DFT results

Within rSCAN, SrFe2Bi2 (space group I4/mmm) is found to have a density of states N(E) averaged over approximately EF ± 0.2 eV of 0.405 states/eV per atom, a spin polarization near EF of -25.16 % and a maximum atom-resolved spin moment of 2.797 Bohr magnetons. A two-dimensional structure of niobium molybdenum sulfide NbMoS4 (εyy = +1.5%, other strain components zero, y in-plane and ⊥ shortest lattice vector) was studied in GGA-PBE, where its density of states N(E) averaged over approximately EF ± 0.2 eV equals 0.467 states/eV per atom. Ru2Nb3N5 (space group R-3m) (at 12 GPa) was studied in DFT-LDA, where its density of states N(E) averaged over approximately EF ± 0.2 eV equals 0.367 states/eV per atom. Within SCAN, VSe (space group P63/mmc) (remark: not the ground state) is found to have a density of states N(E) averaged over approximately EF ± 0.2 eV of 0.248 states/eV per atom, a spin polarization near EF of -14.83 % and a maximum atom-resolved spin moment of 2.514 Bohr magnetons. the cobalt copper silicide CoCuSi2 (space group Pmc2_1, orthorhombic) (ε_biax = +1% in the (001) plane) was studied in GGA-PBE, where its density of states N(E) averaged over approximately EF ± 0.2 eV equals 0.311 states/eV per atom. the V-Mn-Co-Ga compound V2Mn3CoGa2 (space group R3m, rhombohedral) was studied in revTPSS (remark: doubtful), where its density of states N(E) averaged over approximately EF ± 0.2 eV equals 0.446 states/eV per atom, its spin polarization near EF equals -86.28 % and its maximum atom-resolved spin moment equals 1.391 Bohr magnetons. TiCoIrAl (space group Pmmm) (+2% biaxial strain in the (010) plane) was studied in GGA-PBE (remark: doubtful), where its density of states N(E) averaged over approximately EF ± 0.2 eV equals 0.493 states/eV per atom and its elastic strain energy equals 10.06 meV/atom. the Zr-Au compound ZrAu2 (space group I4/mmm, tetragonal) was studied in WC, where its density of states N(E) averaged over approximately EF ± 0.2 eV equals 0.545 states/eV per atom and its ⟨vF⟩ equals 2.495 10⁵ m/s. A two-dimensional structure of P2Te4Ti3Zr was studied in GGA-PBEsol, where its density of states N(E) averaged over approximately EF ± 0.2 eV equals 0.458 states/eV per atom. the tungsten tantalum nitride WTa2N3 (space group P-6m2, hexagonal) was studied in GGA-PBE, where its density of states N(E) averaged over approximately EF ± 0.2 eV equals 0.368 states/eV per atom. BGaSbTi6 (space group P-6, hexagonal) (uniaxial [0001] strain of +1%) was studied in WC, where its density of states N(E) averaged over approximately EF ± 0.2 eV equals 0.697 states/eV per atom. Within SCAN, the lead tantalum niobium oxide PbTaNb2O6 (space group Amm2, orthorhombic) is found to have a density of states N(E) averaged over approximately EF ± 0.2 eV of 0.223 states/eV per atom.